1. Bi3AsSe3Te3 in R3m, on the lattice of Bi3SbSe3Te3: PET-MAD-S 1.6+D3(BJ) (machine-learned potential) lowest optical phonon at the zone centre (negative if imaginary) 14.11 cm⁻¹
2. Sr2CaBN3 in P4/mmm: PBEsol+SOC computed smallest direct gap 0.827 eV
3. Ba3ZnO4 in R-3c: PBEsol bulk modulus 79 GPa
4. SrLa2 in I4/mmm: vdW-DF3-opt2 lowest optical phonon at the zone centre (negative if imaginary) 63.94 cm⁻¹
5. Sn2Ge3 in Imma: PBEsol energy of formation 0.06 eV per atom
6. InGaZnO4 in R3m, +1.5% uniaxial strain along [1-100], other dimensions held: LDA computed band gap 1.28 eV [experimental value: unstrained InGaZnO4 (R-3m): band gap = 3.5 eV (single crystal)]
7. Zn2PbO4 in Fd-3m, on the lattice of Ni2PbO4: SevenNet-0 (machine-learned potential) (remark: without LO-TO splitting) top optical phonon 582 cm⁻¹
8. CdAlSiN3 in P21: r²SCAN computed band gap 2.45 eV
9. FeSi2 in P42/mnm: PBEsol computed smallest direct gap 0.870 eV [experimental value: FeSi2 (β, Cmce): smallest direct gap = 0.89 eV (85 K, optical measurements)]
10. SbGaF6 in R-3: PBEsol elastic constant C33 54.40 GPa, elastic constant C44 34.08 GPa, Poisson's ratio (Hill average) 0.023, longitudinal speed of sound in a polycrystal 3.093 km/s, transverse speed of sound in a polycrystal 2.161 km/s, elastic Debye temperature 283.6 K
11. PbTiS2Se2 in P3m1, on the lattice of SnTiS2Se2: r²SCAN density of states within about 0.4 eV of the Fermi level 0.249 states/eV per atom
12. PtSSe in R-3m, +1.8% shear strain between [1-100] and [0001]: MN12-L computed smallest direct gap 1.179 eV
13. CuAuZnGeS4 in I-4: PBEsol computed smallest direct gap 0.255 eV
14. ordered LiAgSe0.5Te0.5 in P-6m2: r2SCAN+D3(BJ) (remark: doubtful: it includes the strain energy of another functional's geometry) energy of formation -0.56 eV per atom
15. ordered Ba0.5Sr1.5CoPdN in Fmmm, -0.5% biaxial strain in the (010) plane: PBEsol density of states within about 0.2 eV of the Fermi level 0.424 states/eV per atom, energy relative to the unstrained cell 0.667 meV/atom, mean in-plane stress, positive in tension -1.100 GPa
16. Ga5NP4 in I-4: SCAN (remark: doubtful: it includes the strain energy of another functional's geometry) energy of formation -0.41 eV per atom